Simulation summary

Calculations on zinc-blende BeS (F-43m) with r2SCAN+rVV10 yield a net magnetic moment of 0.00 μB/atom.